Computed values

## Ti3SnO8 (P2), N substituting for O (site 2 of 4), 1 in 32
r2SCAN results
net spin magnetic moment per cell: 1 μB
maximum atom-resolved spin moment: 0.667 μB